Calculations on NiCu (P-6m2) (on the lattice of NiPt) with PBEsol yield an average nearest-neighbour interatomic distance of 2.603 angstrom and an average distance from the Cu site to its 12 nearest neighbors of 2.644 angstrom.
Calculations on In4 N3 Sb1 (No. 215) with r2SCAN+D3(BJ)-ATM yield an electronic DOS in a window of about ±0.2 eV centered on the Fermi energy of 0.204 states/eV per atom, a G_VRH of 28.36 GPa, a modulus of elasticity (Hill average) of 77.66 GPa, a C11 of 126.0 GPa, a C12 of 85.43 GPa and a C44 of 35.52 GPa.